Computed values

Compound & Space group & System & Method & Remark & Shortest distance from Ir to the nearest Ir [Å] & Shortest distance from Ir to the nearest Si [Å] & Shortest distance from Si to the nearest Si [Å] \\
\hline
IrSi & Pnma & randomly placed Si atoms on Ir sites, 3.0 per 100 lattice sites, or 6% of the Ir sites & PBEsol & a cell changed shape, which a film might not allow & 2.74 & 2.27 & 2.43 \\